Computed values

crystal	case	functional	remark	result
tetragonal (P42/nmc) HfO<sub>2</sub> doped with 12.5 at.% Si (cation basis)	σ = 0, single SQS configuration, Hf<sub>28</sub>Si<sub>4</sub>O<sub>64</sub>	PBEsol	the same calculation in r2SCAN+rVV10 missed its lab check; the tetragonal cell is distorted, and is tetragonal only on average; the cell is held, and may deform if free	mean static permittivity (at fixed strain) 26.9; lowest principal static permittivity (at fixed strain) 17.8; middle principal static permittivity (at fixed strain) 26.0; highest principal static permittivity (at fixed strain) 37.0
(Y, Ta) co-doped monoclinic ZrO<sub>2</sub> (P21/c) with 12.5% Y and 12.5% Ta on the cation sites	σ = 0, single SQS configuration, Zr<sub>24</sub>Y<sub>4</sub>Ta<sub>4</sub>O<sub>64</sub>	r2SCAN	-	mean static permittivity (at fixed strain) 20.7; lowest principal static permittivity (at fixed strain) 16.8; middle principal static permittivity (at fixed strain) 21.7; highest principal static permittivity (at fixed strain) 23.7
rutile-type TiO<sub>2</sub>–SiO<sub>2</sub> superlattice with (100) interfaces	2 and 2 cation planes in turn, stress-free, space group Pmn21, the ideal rutile cell's axes, single domain at 0 K and fixed strain	r2SCAN+rVV10 with PBEsol's Born charges and ε∞	this method missed its lab check; undoped rutile TiO2 comes out much too soft	mean static permittivity 38.2; static permittivity normal to the layers 21.7; static permittivity along a 21.7; static permittivity along b 23.5; static permittivity along c 69.3
tetragonal P42/nmc ZrO<sub>2</sub> with La and Ta substituting 6.25% and 6.25% of the cations, respectively	film constrained in plane to the (001) net of the polar phase, biaxially strained by -2%, own lowest-energy orientation, alloy modeled by one Zr<sub>28</sub>La<sub>2</sub>Ta<sub>2</sub>O<sub>64</sub> SQS	PBEsol	the same calculation in r2SCAN+rVV10 missed its lab check	mean static permittivity (at fixed strain) 49.1; static permittivity normal to the film (at fixed strain, with its fourfold axis along the film's normal) 25.2; lowest principal static permittivity (at fixed strain) 24.9; middle principal static permittivity (at fixed strain) 52.0; highest principal static permittivity (at fixed strain) 70.5
vacancy-compensated Y-doped HfO<sub>2</sub> (monoclinic, P21/c) with 6.25% Y on cation sites and 1.56% vacancies on O sites	film constrained in plane to the (111) net of the polar phase, biaxially strained by +2%, own lowest-energy orientation, alloy modeled by one Hf<sub>30</sub>Y<sub>2</sub>O<sub>63</sub> SQS	LDA	not checked against measurements	mean static permittivity (at fixed strain) 18.3; static permittivity normal to the film (at fixed strain, with its long axis at about 55° to the film's normal, its twofold axis at about 55° to the film's normal and the normal within its obtuse angle) 18.7; mean optical permittivity 5.07; lowest principal static permittivity (at fixed strain) 15.5; middle principal static permittivity (at fixed strain) 19.1; highest principal static permittivity (at fixed strain) 20.1
monoclinic (P21/c) HfO2 with Ce on 6.25% of the cation sites	clamped to the polar phase's (111) plane at +2% biaxial strain, in its own lowest orientation, one quasi-random Hf30Ce2O64 cell	PBEsol	not checked against measurements	mean static permittivity (at fixed strain) 20.4; static permittivity normal to the film (at fixed strain, with its long axis at about 55° to the film's normal, its twofold axis at about 55° to the film's normal and the normal within its obtuse angle) 21.3; mean optical permittivity 5.29; lowest principal static permittivity (at fixed strain) 17.2; middle principal static permittivity (at fixed strain) 21.5; highest principal static permittivity (at fixed strain) 22.6
charge-compensated In-doped tetragonal HfO<sub>2</sub> (P42/nmc) with In on 6.25% of cation sites and vacancies on 1.56% of O sites	σ = 0, single SQS configuration, Hf<sub>30</sub>In<sub>2</sub>O<sub>63</sub>	r2SCAN+rVV10	this method missed its lab check; the tetragonal cell is distorted, and is tetragonal only on average	mean static permittivity (at fixed strain) 30.3; lowest principal static permittivity (at fixed strain) 19.1; middle principal static permittivity (at fixed strain) 34.1; highest principal static permittivity (at fixed strain) 37.7
HfO<sub>2</sub> in the monoclinic P21/c phase with Si on 12.5% of cation sites, the dopants occupying adjacent cation planes in turn, planes perpendicular to the polar-phase b axis	Hf<sub>28</sub>Si<sub>4</sub>O<sub>64</sub> cell at its equilibrium lattice parameters	r2SCAN	the monoclinic phase is strongly distorted	mean static permittivity (at fixed strain) 17.9; lowest principal static permittivity (at fixed strain) 15.0; middle principal static permittivity (at fixed strain) 18.0; highest principal static permittivity (at fixed strain) 20.8
La,Sc-codoped t-HfO<sub>2</sub> (P42/nmc) with 6.25% La and 6.25% Sc on the cation sublattice and 3.12% of O sites vacant for charge compensation	σ = 0, single SQS configuration, Hf<sub>28</sub>La<sub>2</sub>Sc<sub>2</sub>O<sub>62</sub>	r2SCAN	the same calculation in r2SCAN+rVV10 missed its lab check; the tetragonal cell is distorted, and is tetragonal only on average	mean static permittivity (at fixed strain) 36.1; lowest principal static permittivity (at fixed strain) 24.6; middle principal static permittivity (at fixed strain) 34.8; highest principal static permittivity (at fixed strain) 48.9
TiO<sub>2</sub>:Al (rutile, 2 Al_Ti + 1 V_O in 16 f.u.)	lowest arrangement found, (101) film strained 50% of the way to the lattice of IrO2, space group Cm, the ideal rutile cell's axes, single domain at 0 K and fixed strain	LDA	the same calculation in r2SCAN+rVV10 missed its lab check; the rutile cell can't hold a distortion that may lower it; functionals give different space groups; for one orientation of the dopants; the cell is polar, so this may be a frozen ferroelectric's response; undoped rutile TiO2 comes out much too soft	mean static permittivity 180; static permittivity normal to the film 298; static permittivity along a 80.6; static permittivity along b 73.4; static permittivity along c 386
tetragonal (P42/nmc) Hf<sub>0.75</sub>Zr<sub>0.25</sub>O<sub>2</sub> with uncompensated O vacancies on 1.56% of the O sites	σ = 0, single SQS configuration, Hf<sub>24</sub>Zr<sub>8</sub>O<sub>63</sub>	LDA	the same calculation in r2SCAN+rVV10 missed its lab check; functionals disagree widely	mean static permittivity (at fixed strain) 52.0; lowest principal static permittivity (at fixed strain) 18.8; middle principal static permittivity (at fixed strain) 67.5; highest principal static permittivity (at fixed strain) 69.7
tetragonal (P42/nmc) HfO<sub>2</sub> with uncompensated O vacancies on 6.25% of the O sites	Hf<sub>32</sub>O<sub>60</sub> cell at its equilibrium lattice parameters	LDA	the same calculation in r2SCAN+rVV10 missed its lab check; the tetragonal cell is distorted, and is tetragonal only on average; the gap is narrow, which makes responses unsure	mean static permittivity (at fixed strain) 40.7; lowest principal static permittivity (at fixed strain) 23.5; middle principal static permittivity (at fixed strain) 39.5; highest principal static permittivity (at fixed strain) 59.2
polar orthorhombic (Pca21) ZrO2 with Ga on 6.25% of the cation sites and compensating vacancies on 1.56% of the O sites	(111) film at +1% biaxial strain, one quasi-random Zr30Ga2O63 cell	PBEsol	not checked against measurements	mean static permittivity (at fixed strain) 29.1; static permittivity normal to the film (at fixed strain) 30.3; mean optical permittivity 5.43; static permittivity along the long axis a (at fixed strain) 22.8; static permittivity along b (at fixed strain) 30.2; static permittivity along the polar axis c (at fixed strain) 34.3
HfO<sub>2</sub>:(Al,F) in the polar Pca2₁ phase, 3.12% cation-site Al and 1.56% anion-site F	σ = 0, single SQS configuration, Hf<sub>31</sub>AlO<sub>63</sub>F	LDA	-	mean static permittivity (at fixed strain) 21.0; static permittivity along the long axis a (at fixed strain) 18.6; static permittivity along b (at fixed strain) 23.1; static permittivity along the polar axis c (at fixed strain) 21.2
polar Pca2₁ orthorhombic Hf<sub>0.5</sub>Zr<sub>0.5</sub>O<sub>2</sub>	(101) thin film under -2% biaxial strain, one quasirandom Hf<sub>16</sub>Zr<sub>16</sub>O<sub>64</sub> supercell	r2SCAN+rVV10	not checked against measurements	mean static permittivity (at fixed strain) 21.8; static permittivity normal to the film (at fixed strain) 22.6; mean optical permittivity 4.91; static permittivity along the long axis a (at fixed strain) 19.5; static permittivity along b (at fixed strain) 22.3; static permittivity along the polar axis c (at fixed strain) 23.6
charge-compensated Gd-doped tetragonal HfO<sub>2</sub> (P42/nmc) with Gd on 12.5% of cation sites and vacancies on 3.12% of O sites	σ = 0, single SQS configuration, Hf<sub>28</sub>Gd<sub>4</sub>O<sub>62</sub>	PBEsol	the same calculation in r2SCAN+rVV10 missed its lab check; the tetragonal cell is distorted, and is tetragonal only on average; the cell is held, and may deform if free	mean static permittivity (at fixed strain) 40.2; lowest principal static permittivity (at fixed strain) 30.0; middle principal static permittivity (at fixed strain) 32.4; highest principal static permittivity (at fixed strain) 58.0
cerium-doped Pca2_1 HfO<sub>2</sub> (12.5% of cation sites) with the dopants filling neighbouring cation planes perpendicular to the polar c axis successively	Hf<sub>28</sub>Ce<sub>4</sub>O<sub>64</sub> cell at its equilibrium lattice parameters	HSE06	-	mean static permittivity (at fixed strain) 23.5; static permittivity along the long axis a (at fixed strain) 20.5; static permittivity along b (at fixed strain) 24.7; static permittivity along the polar axis c (at fixed strain) 25.3
polar orthorhombic (Pca21) HfO2 with Sc on 6.25% of the cation sites and compensating vacancies on 1.56% of the O sites	(001) film at -3% biaxial strain, one quasi-random Hf30Sc2O63 cell	PBEsol	not checked against measurements	mean static permittivity (at fixed strain) 20.3; static permittivity normal to the film (at fixed strain) 21.9; mean optical permittivity 5.13; static permittivity along the long axis a (at fixed strain) 17.9; static permittivity along b (at fixed strain) 21.0; static permittivity along the polar axis c (at fixed strain) 21.9
perovskite-phase SrTiO<sub>3</sub> with Ba occupying 3 of the Sr sites in 4 formula units	lowest arrangement found, (111) film at -2% biaxial strain, space group Pm, pseudocubic axes a ≤ b ≤ c, single domain at 0 K and fixed strain	PBEsol	the same calculation in r2SCAN+rVV10 missed its lab check; functionals disagree over twofold along one direction; functionals disagree on how polar it is; for one orientation of the dopants; the cell is polar, so this may be a frozen ferroelectric's response; omits the quantum motion that keeps real SrTiO3 non-polar	mean static permittivity 101; static permittivity normal to the film 81.3; static permittivity along a 106; static permittivity along b 99.0; static permittivity along c 99.0
perovskite-phase BaTiO<sub>3</sub> with Hf occupying 4 of the Ti sites in 8 formula units	one quasi-random cell, stress-free, space group Cc, pseudocubic axes a ≤ b ≤ c, single domain at 0 K and fixed strain	r2SCAN+rVV10 with PBEsol's Born charges and ε∞	this method missed its lab check; the cell is polar, so this may be a frozen ferroelectric's response	mean static permittivity 50.0; static permittivity along a 48.8; static permittivity along b 50.6; static permittivity along c 50.6
vacancy-compensated Al-doped Hf<sub>0.5</sub>Zr<sub>0.5</sub>O<sub>2</sub> (monoclinic, P21/c) with 12.5% Al on cation sites and 3.12% vacancies on O sites	film constrained in plane to the (001) net of the polar phase, biaxially strained by +2%, own lowest-energy orientation, alloy modeled by one Hf<sub>14</sub>Zr<sub>14</sub>Al<sub>4</sub>O<sub>62</sub> SQS	r2SCAN+rVV10	not checked against measurements	mean static permittivity (at fixed strain) 17.9; static permittivity normal to the film (at fixed strain, with its long axis in the film's plane and its twofold axis in the film's plane) 19.2; mean optical permittivity 4.52; lowest principal static permittivity (at fixed strain) 15.7; middle principal static permittivity (at fixed strain) 18.4; highest principal static permittivity (at fixed strain) 19.7
polar orthorhombic (Pca21) Hf0.5Zr0.5O2 with Lu on 6.25% of the cation sites and compensating vacancies on 1.56% of the O sites	(001) film at -2% biaxial strain, one quasi-random Hf15Zr15Lu2O63 cell	r2SCAN+rVV10	not checked against measurements	mean static permittivity (at fixed strain) 21.3; static permittivity normal to the film (at fixed strain) 23.6; mean optical permittivity 4.84; static permittivity along the long axis a (at fixed strain) 18.4; static permittivity along b (at fixed strain) 21.7; static permittivity along the polar axis c (at fixed strain) 23.6
polar orthorhombic (Pca21) ZrO2 with Ge on 6.25% of the cation sites	(001) film at -3% biaxial strain, one quasi-random Zr30Ge2O64 cell	LDA	not checked against measurements	mean static permittivity (at fixed strain) 23.8; static permittivity normal to the film (at fixed strain) 28.5; mean optical permittivity 5.47; static permittivity along the long axis a (at fixed strain) 18.9; static permittivity along b (at fixed strain) 23.9; static permittivity along the polar axis c (at fixed strain) 28.5
polar orthorhombic (Pca21) Hf<sub>0.5</sub>Zr<sub>0.5</sub>O<sub>2</sub> with Sr on 3.12% of the cation sites and compensating vacancies on 1.56% of the O sites	(001) thin film under -1% biaxial strain, one quasirandom Zr<sub>16</sub>Hf<sub>15</sub>SrO<sub>63</sub> supercell	r2SCAN+rVV10	not checked against measurements	mean static permittivity (at fixed strain) 22.3; static permittivity normal to the film (at fixed strain) 24.3; mean optical permittivity 4.85; static permittivity along the long axis a (at fixed strain) 19.5; static permittivity along b (at fixed strain) 23.0; static permittivity along the polar axis c (at fixed strain) 24.3
polar orthorhombic (Pca21) ZrO<sub>2</sub> with Si on 6.25% of the cation sites	σ = 0, single SQS configuration, Zr<sub>30</sub>Si<sub>2</sub>O<sub>64</sub>	HSE06	the polar phase is strongly distorted	mean static permittivity (at fixed strain) 26.8; static permittivity along the long axis a (at fixed strain) 19.8; static permittivity along b (at fixed strain) 29.4; static permittivity along the polar axis c (at fixed strain) 31.2
charge-compensated Al-doped tetragonal HfO<sub>2</sub> (P42/nmc) with Al on 12.5% of cation sites and vacancies on 3.12% of O sites	σ = 0, single SQS configuration, Hf<sub>28</sub>Al<sub>4</sub>O<sub>62</sub>	PBEsol	the same calculation in r2SCAN+rVV10 missed its lab check; the tetragonal cell is distorted, and is tetragonal only on average	mean static permittivity (at fixed strain) 32.3; lowest principal static permittivity (at fixed strain) 19.9; middle principal static permittivity (at fixed strain) 28.8; highest principal static permittivity (at fixed strain) 48.3
Si-doped monoclinic ZrO<sub>2</sub> (P21/c) with 6.25% of cation sites substituted	film constrained in plane to the (111) net of the polar phase, biaxially strained by 0%, own lowest-energy orientation, alloy modeled by one Zr<sub>30</sub>Si<sub>2</sub>O<sub>64</sub> SQS	r2SCAN	not checked against measurements; the monoclinic phase is strongly distorted	mean static permittivity (at fixed strain) 26.2; static permittivity normal to the film (at fixed strain, with its long axis at about 55° to the film's normal, its twofold axis at about 55° to the film's normal and the normal within its acute angle) 22.1; mean optical permittivity 4.73; lowest principal static permittivity (at fixed strain) 17.9; middle principal static permittivity (at fixed strain) 25.0; highest principal static permittivity (at fixed strain) 35.7
polar orthorhombic (Pca21) Hf0.25Zr0.75O2 with Sc on 6.25% of the cation sites and compensating vacancies on 1.56% of the O sites	stress-free, one quasi-random Zr23Hf7Sc2O63 cell	LDA	-	mean static permittivity (at fixed strain) 23.6; static permittivity along the long axis a (at fixed strain) 20.5; static permittivity along b (at fixed strain) 25.1; static permittivity along the polar axis c (at fixed strain) 25.2
polar orthorhombic (Pca21) Hf0.25Zr0.75O2 with Gd on 12.5% of the cation sites and compensating vacancies on 3.12% of the O sites	stress-free, one quasi-random Zr21Hf7Gd4O62 cell	r2SCAN	the polar phase is strongly distorted; a more distorted form of the stress-free polar phase is lower; linear only in small fields	mean static permittivity (at fixed strain) 29.9; static permittivity along the long axis a (at fixed strain) 22.4; static permittivity along b (at fixed strain) 32.5; static permittivity along the polar axis c (at fixed strain) 34.9
gallium- and fluorine-doped tetragonal ZrO<sub>2</sub> (space group P42/nmc) with Ga on 3.12% of the cation sites and F on 1.56% of the anion sites	σ = 0, single SQS configuration, Zr<sub>31</sub>GaO<sub>63</sub>F	HSE06	the same calculation in r2SCAN+rVV10 missed its lab check	mean static permittivity (at fixed strain) 50.5; lowest principal static permittivity (at fixed strain) 18.3; middle principal static permittivity (at fixed strain) 62.7; highest principal static permittivity (at fixed strain) 70.5
charge-compensated Ba-doped tetragonal Hf<sub>0.5</sub>Zr<sub>0.5</sub>O<sub>2</sub> (P42/nmc) with Ba on 3.12% of cation sites and vacancies on 1.56% of O sites	σ = 0, single SQS configuration, Zr<sub>16</sub>Hf<sub>15</sub>BaO<sub>63</sub>	PBEsol	the same calculation in r2SCAN+rVV10 missed its lab check; the tetragonal cell is distorted, and is tetragonal only on average	mean static permittivity (at fixed strain) 33.4; lowest principal static permittivity (at fixed strain) 26.9; middle principal static permittivity (at fixed strain) 32.9; highest principal static permittivity (at fixed strain) 40.3
tetragonal (P42/nmc) ZrO2 with Y on 6.25% of the cation sites and compensating vacancies on 1.56% of the O sites	clamped to the polar phase's (111) plane at +1% biaxial strain, in its own lowest orientation, one quasi-random Zr30Y2O63 cell	r2SCAN+rVV10	this method missed its lab check	mean static permittivity (at fixed strain) 44.0; static permittivity normal to the film (at fixed strain, with its fourfold axis at about 55° to the film's normal) 32.2; lowest principal static permittivity (at fixed strain) 20.1; middle principal static permittivity (at fixed strain) 41.0; highest principal static permittivity (at fixed strain) 70.8